Calculated properties

According to r2SCAN+D3(BJ)-ATM, ScVO2Br2 [Pmm2] has a maximum atom-resolved spin moment of 1.657 Bohr magnetons and a mixing enthalpy with respect to Pmmn ScOBr and Pmmn VOBr of 17.99 meV per atom.
At the DFT (PBEsol) level, MgHf2C [P63/mmc] shows a lowest optical phonon frequency at Γ (imaginary shown as negative) of 19.56 cm-1, a ρ_ab (phonon-limited, 300 K) of 20.43 micro-ohm cm, a phonon resistivity ρ_ph parallel to c at T = 300 K of 54.52 micro-ohm cm, a λ_e-ph of 0.335 and a mean free path of electrons at 300 K of 6.072 nm.
According to r2SCAN meta-GGA, HfZr2C2 [C2/m] has a volume of 15 Å3/atom.
At the HSE06 hybrid DFT level, SnSi4C [Imm2] (remark: without LO-TO splitting) shows a highest phonon wavenumber at q = 0 (without LO–TO splitting) of 573 cm-1.
At the DFT (PBEsol) level, Zn2Cd2SeS3 [P1] shows a lowest optical phonon frequency at Γ (imaginary shown as negative) of 46.22 cm-1.
According to DFT-LDA, B2AsN [P-4m2] (+1.5% biaxial strain in the (001) plane) has a lowest optical phonon frequency at Γ (imaginary shown as negative) of 311.2 cm-1.
According to N12, NaLuO2 [P63/mmc] (pressure: 4 GPa) has a lowest optical phonon frequency at Γ (imaginary shown as negative) of 35.42 cm-1, a mean clamped-ion dielectric constant of 3.466, a long-wavelength index of refraction (isotropic average) of 1.862 and a n_e − n_o of -0.231.
At the DFT (PBEsol) level, MgPt3In2 [P-3m1] shows a volume of 17 Å3/atom.
According to HSE06 hybrid DFT, TaRhCo [P63/mmc] has a calculated bandgap of 0.0 eV.
According to mTASK, Ba2AuAs [R3m] (remark: doubtful) has a hole conductivity effective mass (directional harmonic mean) of 3.611 m_e.
According to DFT-LDA, BaLi4As2 [R-3m] has a volume of 19 Å3/atom.
According to HSE06 hybrid DFT, MnFeZn4 [P4/mmm] (+0.8% [100] uniaxial strain) has a density of electronic states g(E) within roughly 0.2 eV on either side of the Fermi level of 0.260 states/eV per atom, a spin polarization near the Fermi level of -21.90 % and a maximum atom-resolved spin moment of 4.227 Bohr magnetons.